DFT results

Mo–CdS (000-1) interface by r2SCAN => interface energy 0.852 J/m²
1L-LaOBr/1L-WTeS by HSE06 with r2SCAN's spin-orbit shift => calculated lower sheet's gap 1.65 eV, calculated upper sheet's gap 5.54 eV